Computed values

Within r2SCAN+rVV10, antimony(01-15) deposited on strontium sulfide (100) is found to have a minimum distance across the interface d_min of 3.37 Å and an interfacial dipole of 0.313 eV.
LuMg(100) deposited on lanthanum borate (101) was studied in r2SCAN+rVV10, where its minimum distance across the interface d_min equals 2.26 Å and its interfacial dipole equals 1.78 eV.
Within r2SCAN+rVV10, silver gallium selenide (110) deposited on silicon(111) is found to have a minimum distance across the interface d_min of 2.31 Å.
Fm-3m Cu(111) on I4/mcm BaTe2(100) was studied in r2SCAN+rVV10, where its minimum distance across the interface d_min equals 2.57 Å and its interfacial dipole equals 0.718 eV.